First-principles data

Calculations on Sc₅In₂N₇ (R3̄m, No. 166) with DFT (PBE) yield an effective mass of electrons of 0.50 mₑ.

With DFT (PBEsol), we obtain for MoSi2-type Hf₂Cu (I4/mmm, No. 139) (+1.2% uniaxial deformation along [001]) a lowest ω_opt(Γ) (< 0 if imaginary) of 124.6 cm^-1.

Calculations on Ga4Te3Se (P3m1) (+3% uniaxial strain along [0001], other dimensions held) with r2SCAN+D3(BJ) yield an orientationally averaged effective hole mass (harmonic average) of 0.340 mₑ.

With DFT-LDA, we obtain for a two-dimensional crystal of LaNbSe₆ a calculated E_gap of 0.00 eV.

Calculations on EuCu₄Cd₂In₂ (P6₃/mmc, No. 194) with PBE+U yield a maximum spin magnetic moment on a single atom of 6.730 μB.

With DFT (PBEsol), we obtain for Bi2O2Se (I4/mmm) (+1.6% biaxial strain in the (001) plane, other dimensions held) a lowest ω_opt(Γ) (< 0 if imaginary) of 16.53 cm^-1.

Calculations on LiGaSTe (R3m, No. 160) with DFT (PBEsol) yield a mean atomic volume of 24.6 Å^3/atom.

Calculations on zinc-blende Sn₀.₅Ge₀.₅ with rSCAN (remark: doubtful) yield a D(E) averaged from about 0.2 eV below to about 0.2 eV above E_F of 0.017 states/eV per atom.